B3LYP gives NaYP₂O₇ (P2₁, no. 4) a calculated max. energy gap near EF of 7.420 eV and a calculated electronic gap between occupied and empty levels of 7.420 eV.
r2SCAN50 predicts that a neutral potassium-site vacancy (V_K) in KBC₄N₄ (I4₁/a, no. 88) (40 atoms per supercell) has a calculated max. energy gap near EF of 7.438 eV, a calculated electronic gap between occupied and empty levels of 1.804 eV, a net spin magnetic moment per cell of 1 μ_B and a largest single-site spin moment (m_max) of 0.161 μ_B.
CAM-B3LYP predicts that NiTcBr6 (P-31m) (remark: doubtful: the run may have ended in a false, metastable or unconverged electronic or spin state) has a calculated max. energy gap near EF of 4.405 eV, a calculated electronic gap between occupied and empty levels of 4.405 eV and a largest single-site spin moment (m_max) of 1.554 μ_B.
DFT-PBEsol predicts that a vanadium dopant on a chromium site in K₂BaCr₂O₈ (R-3m, no. 166) (1 of 4 replaced) has a calculated max. energy gap near EF of 2.579 eV and a calculated electronic gap between occupied and empty levels of 0.000 eV.
DFT-HSE06 predicts that an actinium dopant on a radium site (Ac_Ra) in Ra₂LuSbO₆ (Fm-3m, no. 225) (1 of 8 replaced) has a calculated max. energy gap near EF of 4.719 eV and a calculated electronic gap between occupied and empty levels of 0.000 eV.
PBEsol+D3(BJ) gives an indium dopant on a tin site (In_Sn) in Be₂Sn₂P₃As (C2, no. 5) (1 of 8 replaced) a calculated max. energy gap near EF of 0.703 eV and a calculated electronic gap between occupied and empty levels of 0.000 eV.
DFT-HSE06 predicts that a neutral lead self-interstitial (Pbᵢ) in PbPoMnO₆ (P312, no. 149) (27 atoms per supercell) (remark: doubtful) has a calculated max. energy gap near EF of 0.910 eV.
TPSSh predicts that Se substituting for F in Cs2RbGaF6 (Fm-3m) (1 in 18) has a calculated max. energy gap near EF of 4.099 eV, a calculated electronic gap between occupied and empty levels of 0.000 eV, a net spin magnetic moment per cell of 1 μ_B and a largest single-site spin moment (m_max) of 0.545 μ_B.
r2SCAN+rVV10 gives a neutral Kr interstitial in FrSrF3 (Pm-3m) (35-atom cell) a calculated max. energy gap near EF of 6.588 eV and a calculated electronic gap between occupied and empty levels of 6.588 eV.
Experimentally, undoped Sr2Sb2O7 (Imma) has a band gap of 3.86 eV. DFT-HSE06 gives a neutral oxygen-site vacancy (V_O) (site 1 of 3) in weberite Sr₂Sb₂O₇ (44 atoms per supercell) a calculated max. energy gap near EF of 1.719 eV and a calculated electronic gap between occupied and empty levels of 1.719 eV.
DFT-HSE06 gives an indium dopant on a cadmium site (In_Cd) (site 1 of 3) in Cd₃ZnSSe₃ (Pm, no. 6) (1 of 12 replaced) a calculated max. energy gap near EF of 1.427 eV and a calculated electronic gap between occupied and empty levels of 0.000 eV.
r2SCANh predicts that Ga5AlN5P (Cm) has a calculated max. energy gap near EF of 0.795 eV and a calculated electronic gap between occupied and empty levels of 0.795 eV.
DFT-HSE06 gives a neutral selenium-site vacancy (V_Se) in TlCuMnSe₂ (I-4m2, no. 119) (25 atoms per supercell) (remark: not the ground state) a calculated max. energy gap near EF of 0.977 eV, a calculated electronic gap between occupied and empty levels of 0.977 eV, a net spin magnetic moment per cell of 25 μ_B and a largest single-site spin moment (m_max) of 4.485 μ_B.
Experiment gives InN (P63mc) a band gap of 0.68 eV (300 K, direct). r2SCANh predicts that wurtzite InN has a calculated max. energy gap near EF of 0.643 eV and a calculated electronic gap between occupied and empty levels of 0.643 eV.
DFT-HSE06 predicts that neutral aluminum on the gallium site (Al_Ga) (site 2 of 3) in InGa₃Al₄N₈ (P1, no. 1) (32 atoms per supercell) has a calculated max. energy gap near EF of 3.281 eV and a calculated electronic gap between occupied and empty levels of 3.281 eV.
DFT-HSE06 predicts that Au substituting for B in chalcopyrite CuBSe2 (I-42d) (1 in 10) has a calculated max. energy gap near EF of 2.250 eV and a calculated electronic gap between occupied and empty levels of 0.000 eV.
DFT-HSE06 gives a neutral La-on-Sr antisite in SrLaPSe (R3m) (28-atom cell) a calculated max. energy gap near EF of 1.420 eV and a calculated electronic gap between occupied and empty levels of 0.000 eV.
DFT-HSE06 gives TlSn2Br5 (Fmmm) a calculated max. energy gap near EF of 2.990 eV and a calculated electronic gap between occupied and empty levels of 2.990 eV.
DFT-HSE06 gives Sr₂Bi₂O₅ (P2₁/m, no. 11) a calculated max. energy gap near EF of 3.265 eV and a calculated electronic gap between occupied and empty levels of 3.265 eV.
DD-r2SCANH gives KPO₂F₂ (Pnma, no. 62) a calculated max. energy gap near EF of 10.80 eV and a calculated electronic gap between occupied and empty levels of 10.80 eV.
HSE12 predicts that a neutral Pt-on-Te antisite in a sheet of PtPd2Te3Se3 (36-atom cell) has a calculated max. energy gap near EF of 1.354 eV and a calculated electronic gap between occupied and empty levels of 1.354 eV.
DFT-HSE06 predicts that Na2PtTe2 (Cmc21) has a calculated max. energy gap near EF of 1.423 eV and a calculated electronic gap between occupied and empty levels of 1.423 eV.
DFT (LDA) gives Be₂Zn₃S₃Se₂ (R3m, no. 160) a calculated max. energy gap near EF of 1.845 eV and a calculated electronic gap between occupied and empty levels of 1.845 eV.
HISS predicts that chalcopyrite MgGeAs₂ has a calculated max. energy gap near EF of 1.882 eV and a calculated electronic gap between occupied and empty levels of 1.882 eV.
evGW@r2SCAN gives neutral titanium on the lanthanum site (Ti_La) in NaLaTi₂O₆ (R3, no. 146) (40 atoms per supercell) a calculated max. energy gap near EF of 2.772 eV and a calculated electronic gap between occupied and empty levels of 2.225 eV.
HISS predicts that a gallium dopant on a palladium site (Ga_Pd) (site 2 of 2) in Pd₂P₂O₇ (C2/c, no. 15) (1 of 8 replaced) has a calculated max. energy gap near EF of 2.935 eV, a calculated electronic gap between occupied and empty levels of 2.935 eV, a net spin magnetic moment per cell of 1 μ_B and a largest single-site spin moment (m_max) of 0.828 μ_B.
DFT-HSE06 gives Sn₂OF₂ (C2/m, no. 12) a calculated max. energy gap near EF of 3.150 eV and a calculated electronic gap between occupied and empty levels of 3.150 eV.
MGGAC gives a silicon dopant on a phosphorus site (Si_P) in PNO (P3₂, no. 145) (1 of 18 replaced) a calculated max. energy gap near EF of 5.751 eV and a calculated electronic gap between occupied and empty levels of 0.840 eV.
DFT-HSE06 gives MgCdIn₄O₈ (C2/m, no. 12) a calculated max. energy gap near EF of 2.002 eV and a calculated electronic gap between occupied and empty levels of 2.002 eV.
When undoped CaO (Fm-3m) is measured, the band gap is 7.03 eV. DFT-HSE06 predicts that a tin dopant on a calcium site (Sn_Ca) in B1 CaO (1 of 16 replaced) has a calculated max. energy gap near EF of 3.087 eV and a calculated electronic gap between occupied and empty levels of 3.087 eV.
DFT-HSE06 predicts that Sn substituting for In (next to 1 As and 3 Sb) in In2Al4AsSb5 (P1) (1 in 4) has a calculated max. energy gap near EF of 0.640 eV and a calculated electronic gap between occupied and empty levels of 0.000 eV.
Measurements on undoped Sc2S3 (Fddd) find a band gap of 2.8 eV. DD-RSH-CAM gives a niobium dopant on a scandium site (Nb_Sc) (site 1 of 2) in Sc₂S₃ (Fddd, no. 70) (1 of 16 replaced) (remark: doubtful) a calculated max. energy gap near EF of 1.097 eV.